- the aqueous cleavage of the Ga-O bond of GaF2(H2O)-OGa(OH)2(H2O) (a cluster model of Ga2O3) by water, 3 further explicit waters, in pure water, hydrolysis: ωB97M-V/C-PCM//B3LYP-D4 (remark: this method missed its lab check; includes the metal's uptake of water; the metal may hold too few waters; forms with a further bridge, which can be much lower, were left out) Gibbs energy change ΔG for forming the prereaction complex from the separated reactants at 25 °C -38.8 kJ mol⁻¹, Gibbs energy of the activated complex for gallium–oxygen bond rupture minus that of the isolated reactants at 25 °C 2.6 kJ mol⁻¹, Gibbs free energy change from the separated reactants to the product complex at 25 °C -15.0 kJ mol⁻¹
- reaction of HF with GaCl2(H2O)–SbH2 (model compound for GaSb) that cleaves the Ga–Sb linkage in aqueous solution, 3 added explicit waters, c(etchant) = 1 mol/L, via initial addition of the new group to the metal: LC-ωPBE-D3(BJ)/SMD//B3LYP-D4 (remark: this method missed its lab check; includes the metal's uptake of water; the metal may hold too few waters) Gibbs energy change ΔG for forming the prereaction complex from the separated reactants at 25 °C 2.6 kJ mol⁻¹, G_rel of the Ga–F bond-forming, H-transfer transition state TS1 (25 °C, zero at separated reactants) 35.6 kJ mol⁻¹, free-energy difference at 25 °C (first intermediate, with the bond intact and a non-water entering group attached to the metal, minus separated reactants) 1.7 kJ mol⁻¹, free energy of the hydrogen-transfer transition state TS2 with respect to the isolated reactants at 25 °C 62.8 kJ mol⁻¹, relative Gibbs energy ΔG of INT2 (bond uncleaved, incoming non-water group bound to the metal, 25 °C, separated reactants as zero) 32.5 kJ mol⁻¹, relative Gibbs energy of TS3 (Ga-Sb scission, 25 °C, separated reactants = 0) 42.1 kJ mol⁻¹
- acid hydrolysis of the Si-O bond in Si(CH3)3-OSi(CH3)3 by aqueous H3O⁺, with 3 extra water molecules treated explicitly, 1 mol L⁻¹ etchant, direct pathway involving no adduct: PBE0-D3(BJ)/SMD//B3LYP-D4 (remark: this method missed its lab check; probably too high, as the hydronium must stay beside the bond) Gibbs energy change ΔG for forming the prereaction complex from the separated reactants at 25 °C 24.7 kJ mol⁻¹, Gibbs free energy change from the separated reactants to the product complex at 25 °C 38.5 kJ mol⁻¹
- aqueous Al-O scission with the HF/H3O⁺ pair as the etchant (Al(OH)F(H2O)-OAl(OH)2(H2O) cluster for Al2O3), reactants plus 3 explicit H2O, preformed etchant complex conc. 1 M, incoming group attaches to the metal first: PBE0-D3(BJ)/SMD//B3LYP-D4 (remark: this method missed its lab check; includes the metal's uptake of water; the metal may hold too few waters; forms with a further bridge, which can be much lower, were left out) Gibbs energy change ΔG for forming the prereaction complex from the separated reactants at 25 °C -73.3 kJ mol⁻¹, G_rel of the Al–F bond-forming, H-transfer transition state TS1 (25 °C, zero at separated reactants) -25.6 kJ mol⁻¹, Gibbs energy with respect to the infinitely separated reactants of the intermediate with the bond intact and a new group other than water coordinated to the metal at 25 °C -84.6 kJ mol⁻¹, G_rel(TS2) at 25 °C (Al–O bond rupture, isolated reactants = 0) -37.8 kJ mol⁻¹, Gibbs free energy change from the separated reactants to the product complex at 25 °C -67.6 kJ mol⁻¹
- reaction of H2SO4 with Hf(OH)3–OHf(OH)3 (model compound for HfO2) that cleaves the Hf–O linkage in aqueous solution, reactants plus 3 explicit H2O, preformed etchant complex conc. 1 M, incoming group attaches to the metal first: LC-ωPBE-D3(BJ)/SMD//B3LYP-D4 (remark: this method missed its lab check; includes the metal's uptake of water; the metal may hold too few waters; forms with a further bridge, which can be much lower, were left out) Gibbs energy change ΔG for forming the prereaction complex from the separated reactants at 25 °C -141.8 kJ mol⁻¹, relative Gibbs energy of TS1 (Hf-O formation, 25 °C, separated reactants taken as zero) -119.0 kJ mol⁻¹, free-energy difference at 25 °C (first intermediate, with the bond intact and a non-water entering group attached to the metal, minus separated reactants) -181.2 kJ mol⁻¹, relative Gibbs energy ΔG of INT2 (bond uncleaved, incoming non-water group bound to the metal, 25 °C, separated reactants as zero) -130.5 kJ mol⁻¹, relative Gibbs energy of TS3 (Hf-O scission, 25 °C, separated reactants = 0) -123.1 kJ mol⁻¹, Gibbs free energy change from the separated reactants to the product complex at 25 °C -161.1 kJ mol⁻¹
- aqueous cleavage of the B-O bond of [B(OH)F2-OSiH3]⁻ (a cluster model of borosilicate glass) by F⁻, with 3 extra water molecules treated explicitly, 1 mol L⁻¹ etchant, via a dissociative pathway: ωB97M-V/SMD//B3LYP-D4 (remark: this method missed its lab check; continuum solvation is poor at so high a charge) Gibbs energy change ΔG for forming the prereaction complex from the separated reactants at 25 °C 39.1 kJ mol⁻¹, ΔG(separated reactants → intermediate) for bond cleavage without replacement at 25 °C 130.9 kJ mol⁻¹, Gibbs free energy change from the separated reactants to the product complex at 25 °C 44.4 kJ mol⁻¹
- wet-etch reaction in which liquid water breaks the Ge-Ge bond of germanium modeled as a Ge(GeH3)(OH)2-GeH3 cluster, +3 explicit H2O, pure H2O, associative: LC-ωPBE-D3(BJ)/SMD//B3LYP-D4 (remark: this method missed its lab check) Gibbs energy change ΔG for forming the prereaction complex from the separated reactants at 25 °C 8.0 kJ mol⁻¹, free energy of intermediate 1 (adduct) at 25 °C with respect to the separated reactants 108.4 kJ mol⁻¹, free energy of the Ge–Ge cleavage transition state TS2 at 25 °C relative to the reactants at infinite separation 149.9 kJ mol⁻¹, G(INT2) − G(separated reactants) at 25 °C (bond broken, new group on the center) 144.7 kJ mol⁻¹, Gibbs free energy change from the separated reactants to the product complex at 25 °C 5.5 kJ mol⁻¹
- the aqueous cleavage of the Si-N bond of Si(NHSiH3)3-NH2 (a cluster model of silicon nitride) by H2O2 (keeping its O-O bond), 3 further explicit waters, etchant at 1 mol/L, associative path: LC-ωPBE-D3(BJ)/SMD//B3LYP-D4 (remark: this method missed its lab check) Gibbs energy change ΔG for forming the prereaction complex from the separated reactants at 25 °C 23.9 kJ mol⁻¹, relative Gibbs energy of TS1 (Si-O formation, 25 °C, separated reactants taken as zero) 55.4 kJ mol⁻¹, Gibbs free energy of the intermediate (adduct) relative to the separated reactants at 25 °C 13.6 kJ mol⁻¹, G_rel(TS2) at 25 °C (Si–N bond rupture, isolated reactants = 0) 25.2 kJ mol⁻¹, Gibbs free energy change from the separated reactants to the product complex at 25 °C -18.2 kJ mol⁻¹
- Si–O bond cleavage in Si(OSiH3)2F-OSiH3 (a cluster model of SiO2) by OH⁻ in aqueous solution, 1 M etchant, 3 more waters treated explicitly, associative channel: r2SCAN-D4/SMD//B3LYP-D4 (remark: this method missed its lab check) Gibbs energy change ΔG for forming the prereaction complex from the separated reactants at 25 °C 30.9 kJ mol⁻¹, Gibbs free energy of the intermediate (adduct) relative to the separated reactants at 25 °C -26.6 kJ mol⁻¹, G_rel(TS2) at 25 °C (Si–O bond rupture, isolated reactants = 0) 17.3 kJ mol⁻¹, Gibbs free energy change from the separated reactants to the product complex at 25 °C -21.7 kJ mol⁻¹
- cleavage of the Si–O bond by H2O2 (O–O bond retained) in water for the Si(OSiH3)2F-OSiH3 cluster model of SiO2, 1 M etchant, 3 more waters treated explicitly, associative channel: PBE0-D3(BJ)/SMD//B3LYP-D4 (remark: this method missed its lab check) Gibbs energy change ΔG for forming the prereaction complex from the separated reactants at 25 °C 34.0 kJ mol⁻¹, free energy of intermediate 1 (adduct) at 25 °C with respect to the separated reactants 59.8 kJ mol⁻¹, free energy of the hydrogen-transfer transition state TS2 with respect to the isolated reactants at 25 °C 76.3 kJ mol⁻¹, Gibbs free energy of the second intermediate (adduct) relative to the separated reactants at 25 °C 76.8 kJ mol⁻¹, relative Gibbs energy of TS3 (Si-O scission, 25 °C, separated reactants = 0) 85.3 kJ mol⁻¹, Gibbs free energy change from the separated reactants to the product complex at 25 °C 59.0 kJ mol⁻¹
- wet-etch step in which aqueous HF cleaves the Si-H bond of SiGe (modeled as the cluster Si(GeH3)(SiH3)(OH)-H), 1 M etchant, 3 more waters treated explicitly, associative channel: LC-ωPBE-D3(BJ)/SMD//B3LYP-D4 (remark: this method missed its lab check) Gibbs energy change ΔG for forming the prereaction complex from the separated reactants at 25 °C 20.9 kJ mol⁻¹, free energy of activation from the separated reactants to the first transition state at 25 °C (Si–F bond formation with 2 hydrogen transfers) 58.3 kJ mol⁻¹, Gibbs free energy of the intermediate (adduct) relative to the separated reactants at 25 °C 57.2 kJ mol⁻¹, ΔG‡ of TS2 (Si–H scission with H transfer, 25 °C) measured from the separated reactants 70.5 kJ mol⁻¹, Gibbs free energy change from the separated reactants to the product complex at 25 °C -65.2 kJ mol⁻¹
- bond-cleaving attack of water, assisted by H3PO4, on the Si–N bond of the SiON cluster model Si(NHSiH3)(OSiH3)(OH)-NHSiH3 in the aqueous phase, 1 M etchant, 3 more waters treated explicitly, associative channel: ωB97M-V/C-PCM//B3LYP-D4 (remark: this method missed its lab check) Gibbs energy change ΔG for forming the prereaction complex from the separated reactants at 25 °C 36.3 kJ mol⁻¹, relative Gibbs energy of TS1 (Si-O formation, 25 °C, separated reactants taken as zero) 56.2 kJ mol⁻¹, free energy of intermediate 1 (adduct) at 25 °C with respect to the separated reactants 42.7 kJ mol⁻¹, Gibbs free energy of the second intermediate (adduct) relative to the separated reactants at 25 °C 31.7 kJ mol⁻¹, relative Gibbs energy of TS3 (Si-N scission, 25 °C, separated reactants = 0) 43.5 kJ mol⁻¹, Gibbs free energy change from the separated reactants to the product complex at 25 °C -24.6 kJ mol⁻¹
- water-induced Ge–N bond breaking at an oxidized germanium nitride surface under aqueous conditions (cluster model: Ge(OH)3-NHGe(OH)3), +3 explicit H2O, pure H2O, associative: ωB97M-V/SMD//B3LYP-D4 (remark: this method missed its lab check) Gibbs energy change ΔG for forming the prereaction complex from the separated reactants at 25 °C 7.9 kJ mol⁻¹, relative Gibbs energy of TS1 (Ge-O formation, 25 °C, separated reactants taken as zero) 62.9 kJ mol⁻¹, free energy of intermediate 1 (adduct) at 25 °C with respect to the separated reactants 51.0 kJ mol⁻¹, Gibbs energy ΔG at 25 °C of transition state 2 (2 hydrogen transfers) referenced to infinitely separated reactants 58.3 kJ mol⁻¹, Gibbs free energy of the second intermediate (adduct) relative to the separated reactants at 25 °C 1.6 kJ mol⁻¹, relative Gibbs energy of TS3 (Ge-N scission, 25 °C, separated reactants = 0) 16.4 kJ mol⁻¹
- Al–O bond cleavage in the aluminum silicate cluster model [Al(OH)3–OSi(OH)3]⁻ by aqueous H3PO4, 3 added explicit waters, c(etchant) = 1 mol/L, via initial addition of the new group to the metal: r2SCAN-D4/SMD//B3LYP-D4 (remark: this method missed its lab check; includes the metal's uptake of water; the metal may hold too few waters; forms with a further bridge, which can be much lower, were left out) Gibbs energy change ΔG for forming the prereaction complex from the separated reactants at 25 °C -22.9 kJ mol⁻¹, relative Gibbs energy of TS1 (Al-O formation, 25 °C, separated reactants taken as zero) -0.7 kJ mol⁻¹, free-energy difference at 25 °C (first intermediate, with the bond intact and a non-water entering group attached to the metal, minus separated reactants) -58.0 kJ mol⁻¹, Gibbs energy ΔG at 25 °C of transition state 2 (2 hydrogen transfers) referenced to infinitely separated reactants -21.0 kJ mol⁻¹, relative Gibbs energy ΔG of INT2 (bond uncleaved, incoming non-water group bound to the metal, 25 °C, separated reactants as zero) -25.0 kJ mol⁻¹, relative Gibbs energy of TS3 (Al-O scission, 25 °C, separated reactants = 0) -13.9 kJ mol⁻¹
- nucleophilic cleavage of the Si–Si bond by HO2⁻(aq) (O–O intact) in the silicon model cluster SiH2(SiH3)-SiH3, 1 M etchant, 3 more waters treated explicitly, associative channel: DLPNO-CCSD(T)/CBS//B3LYP-D4 plus ωB97M-V/SMD solvation (remark: this method missed its lab check) Gibbs energy change ΔG for forming the prereaction complex from the separated reactants at 25 °C 28.3 kJ mol⁻¹, relative Gibbs energy of TS1 (Si-O formation, 25 °C, separated reactants taken as zero) 34.7 kJ mol⁻¹, free energy of intermediate 1 (adduct) at 25 °C with respect to the separated reactants 25.3 kJ mol⁻¹, G(INT2) − G(separated reactants) at 25 °C (bond broken, new group on the center) 61.6 kJ mol⁻¹, Gibbs free energy change from the separated reactants to the product complex at 25 °C -58.0 kJ mol⁻¹
- reaction of HF with Ga(OH)2(H2O)–PH2 (model compound for GaP) that cleaves the Ga–P linkage in aqueous solution, 2 added explicit waters, c(etchant) = 1 mol/L, via initial addition of the new group to the metal: DLPNO-CCSD(T)/CBS//B3LYP-D4 plus ωB97M-V/SMD solvation (remark: this method missed its lab check; includes the metal's uptake of water; the metal may hold too few waters) Gibbs energy change ΔG for forming the prereaction complex from the separated reactants at 25 °C 1.2 kJ mol⁻¹, Gibbs energy of the first transition state relative to the separated reactants (Ga-F forms, Ga-O breaks and 2 H transfers, 25 °C) 40.8 kJ/mol, free-energy difference at 25 °C (first intermediate, with the bond intact and a non-water entering group attached to the metal, minus separated reactants) -18.6 kJ mol⁻¹, free energy of the hydrogen-transfer transition state TS2 with respect to the isolated reactants at 25 °C 53.2 kJ mol⁻¹, relative Gibbs energy ΔG of INT2 (bond uncleaved, incoming non-water group bound to the metal, 25 °C, separated reactants as zero) 0.7 kJ mol⁻¹, Gibbs free energy change from the separated reactants to the product complex at 25 °C -22.9 kJ mol⁻¹